At the PBE0-D3(BJ) on r²SCAN+rVV10 geometries level, the reaction Si-O + NH3 → Si-NH2 + H-O of one molecule with one Si-O bond in low-k organosilicate glass (SiCOH) with a 2:3 CH3:Si ratio (Si27C18O45H54 supercell) (at one 1.61 Å bond picked as typical, with the attacked Si bonded to 4 O, and the leaving O to 2 Si at an angle of 139° to the bond) (remark: the glass is a bond-switching model) shows a calculated gap of the cell at Γ (before the molecule comes) of 7.91 eV, a calculated gap of the cell at Γ (with the molecule beside it, before it reacts) of 6.43 eV, a calculated gap of the cell at Γ (at the transition state) of 7.25 eV and a calculated gap of the cell at Γ (in the product) of 7.54 eV. At the PBE0-D3(BJ) on r²SCAN+rVV10 geometries level, the reaction Si-O + NH3 → Si-NH2 + H-O of one molecule with one Si-O bond in phosphosilicate glass with one P to eight Si (modelled as Si32P4O74) (at one 1.61 Å bond picked as typical, with the attacked Si bonded to 4 O, and the leaving O to 2 Si at an angle of 156° to the bond) (remark: the glass is a bond-switching model) shows a calculated gap of the cell at Γ (before the molecule comes) of 7.85 eV and a calculated gap of the cell at Γ (with the molecule beside it, before it reacts) of 6.55 eV. At the PBE0-D3(BJ) on r²SCAN+rVV10 geometries level, the reaction Si-H + HF → Si-F + H2 of one molecule with one Si-H bond in hydrogenated a-Si containing 10 atomic percent hydrogen (represented by H12Si108) (at one 1.49 Å bond picked for a low transition state, with the attacked Si bonded to H at 1.49, H at 1.49, Si at 2.30 and Si at 2.30 Å, and the leaving H to Si at 1.49 Å, the 2nd of 2 such) (remark: a learned potential made the glass) shows a calculated gap of the cell at Γ (before the molecule comes) of 2.33 eV, a calculated gap of the cell at Γ (with the molecule beside it, before it reacts) of 2.33 eV and a calculated gap of the cell at Γ (in the product) of 2.32 eV. At the PBE0-D3(BJ) on r²SCAN+rVV10 geometries level, the reaction Si-O + H2O → Si-OH + H-O of one molecule with one Si-O bond in Al2SiO5 (amorphous) (at one 1.61 Å bond picked for a low transition state, with the attacked Si bonded to 4 O, and the leaving O to 1 Si and 1 Al at an angle of 122° to the bond) (remark: a learned potential made the glass; the attacked bond doesn't fully break) shows a calculated gap of the cell at Γ (at the transition state) of 6.58 eV and a calculated gap of the cell at Γ (in the product) of 6.72 eV. At the PBE0-D3(BJ) on r²SCAN+rVV10 geometries level, the reaction Si-N + H2O → Si-OH + H-N of one molecule with one Si-N bond in hydrogenated amorphous silicon nitride (SiN:H) with 20% H (modelled as Si44N62H26) (at one 1.79 Å bond picked for a low transition state and for a low product, with the attacked Si bonded to 1 H and 3 N, and the leaving N to 1 H and 2 Si at angles of 109° and 136° to the bond) (remark: the glass is a bond-switching model) shows a calculated gap of the cell at Γ (before the molecule comes) of 6.19 eV, a calculated gap of the cell at Γ (with the molecule beside it, before it reacts) of 6.06 eV, a calculated gap of the cell at Γ (at the transition state) of 6.09 eV and a calculated gap of the cell at Γ (in the product) of 6.02 eV. At the PBE0-D3(BJ) on r²SCAN+rVV10 geometries level, the reaction Si-O + HF → Si-F + H-O of one molecule with one Si-O bond in Hf2Si2O5N2 (amorphous) (at one 1.68 Å bond picked as typical, with the attacked Si bonded to 2 O and 2 N, and the leaving O to 1 Si and 2 Hf at angles of 92° and 127° to the bond) (remark: a learned potential made the glass) shows a calculated gap of the cell at Γ (before the molecule comes) of 4.85 eV and a calculated gap of the cell at Γ (with the molecule beside it, before it reacts) of 4.90 eV. According to r²SCAN+rVV10, the reaction Zr-O + H2O → Zr-OH + H-O of one molecule with one Zr-O bond in amorphous ZrO2 (at one 2.05 Å bond picked as typical, with the attacked Zr bonded to 6 O, and the leaving O to 3 Zr at angles of 99° and 125° to the bond) (remark: a learned potential made the glass; the attacked bond doesn't fully break) has a calculated gap of the cell at Γ (at the transition state) of 3.95 eV and a calculated gap of the cell at Γ (in the product) of 4.08 eV. At the r²SCAN+rVV10 level, the reaction Si-O + H2O → Si-OH + H-O of one molecule with one Si-O bond in Zn2SiO4 (amorphous) (at one 1.6 Å bond picked for a low transition state, with the attacked Si bonded to 4 O, and the leaving O to 1 Si and 1 Zn at an angle of 109° to the bond) (remark: a learned potential made the glass; the highest of 2 saddles) shows a calculated gap of the cell at Γ (at the transition state) of 2.79 eV. According to PBE0-D3(BJ) on r²SCAN+rVV10 geometries, the reaction Si-CH3 + HF → Si-F + CH4 of one molecule with one Si-CH3 bond in organosilicate glass (SiCOH) with one methyl group to three Si (modelled as Si30C10O55H30) (at one 1.84 Å bond picked as typical, with the attacked Si bonded to 3 O and 1 C, and the leaving C to 3 H and 1 Si at angles of 111°, 111° and 111° to the bond) (remark: the glass is a bond-switching model) has a calculated gap of the cell at Γ (before the molecule comes) of 7.95 eV, a calculated gap of the cell at Γ (with the molecule beside it, before it reacts) of 8.01 eV, a calculated gap of the cell at Γ (at the transition state) of 7.93 eV and a calculated gap of the cell at Γ (in the product) of 8.08 eV. At the PBE0-D3(BJ) on r²SCAN+rVV10 geometries level, the reaction Mg-O + HF → Mg-F + H-O of one molecule with one Mg-O bond in MgSiO3 (amorphous) (at one 3.05 Å bond picked as typical, with the attacked Mg bonded to 5 O, and the leaving O to 2 Si at angles of 77° and 149° to the bond) (remark: a learned potential made the glass; the attacked bond doesn't fully break) shows a calculated gap of the cell at Γ (at the transition state) of 6.23 eV and a calculated gap of the cell at Γ (in the product) of 6.22 eV. At the PBE0-D3(BJ) on r²SCAN+rVV10 geometries level, the reaction Si-O + NH3 → Si-NH2 + H-O of one molecule with one Si-O bond in OSG network (SiCOH) of composition Si32C16O48H32 whose bridging units are 25% CH2 (at one 1.64 Å bond picked as typical, with the attacked Si bonded to 2 O and 2 C, and the leaving O to 2 Si at an angle of 131° to the bond) (remark: the glass is a bond-switching model) shows a calculated gap of the cell at Γ (before the molecule comes) of 7.01 eV, a calculated gap of the cell at Γ (with the molecule beside it, before it reacts) of 7.04 eV, a calculated gap of the cell at Γ (at the transition state) of 6.51 eV and a calculated gap of the cell at Γ (in the product) of 6.39 eV. According to r²SCAN+rVV10, the reaction B-O + HF → B-F + H-O of one molecule with one B-O bond in borosilicate glass with four B to 15 Si (modelled as Si30B8O72) (at one 1.36 Å bond picked as typical, with the attacked B bonded to 3 O, and the leaving O to 1 B and 1 Si at an angle of 145° to the bond) (remark: the glass is a bond-switching model; the attacked bond doesn't fully break) has a calculated gap of the cell at Γ (at the transition state) of 6.17 eV and a calculated gap of the cell at Γ (in the product) of 6.05 eV. According to r²SCAN+rVV10, the reaction Si-N + H2O → Si-OH + H-N of one molecule with one Si-N bond in Si2N2O (amorphous) (at one 1.87 Å bond picked for a low product, with the attacked Si bonded to 1 O and 3 N, and the leaving N to 3 Si at angles of 89° and 153° to the bond) (remark: a learned potential made the glass; the highest of 2 saddles; a higher saddle may lie on the way) has a calculated gap of the cell at Γ (at the transition state) of 3.35 eV. At the PBE0-D3(BJ) on r²SCAN+rVV10 geometries level, the reaction Al-O + HF → Al-F + H-O of one molecule with one Al-O bond in Zr2Al2O7 (amorphous) (at one 1.74 Å bond picked for a low transition state, with the attacked Al bonded to 4 O, and the leaving O to 2 Al and 1 Zr at angles of 115° and 129° to the bond) (remark: a learned potential made the glass) shows a calculated gap of the cell at Γ (before the molecule comes) of 5.81 eV. According to PBE0-D3(BJ) on r²SCAN+rVV10 geometries, the reaction Ga-O + H2O → Ga-OH + H-O of one molecule with one Ga-O bond in Ga2O3 (amorphous) (at one 1.89 Å bond picked for a low transition state, with the attacked Ga bonded to 5 O, and the leaving O to 3 Ga at angles of 103° and 118° to the bond) (remark: a learned potential made the glass) has a calculated gap of the cell at Γ (before the molecule comes) of 4.58 eV, a calculated gap of the cell at Γ (with the molecule beside it, before it reacts) of 4.59 eV, a calculated gap of the cell at Γ (at the transition state) of 4.62 eV and a calculated gap of the cell at Γ (in the product) of 4.63 eV. According to r²SCAN+rVV10, the reaction Al-O + H2S → Al-SH + H-O of one molecule with one Al-O bond in Al2O3 (amorphous) (at one 1.75 Å bond picked as typical, with the attacked Al bonded to 4 O, and the leaving O to 3 Al at angles of 123° and 132° to the bond) (remark: a learned potential made the glass; the attacked bond doesn't fully break) has a calculated gap of the cell at Γ (at the transition state) of 3.40 eV and a calculated gap of the cell at Γ (in the product) of 3.38 eV.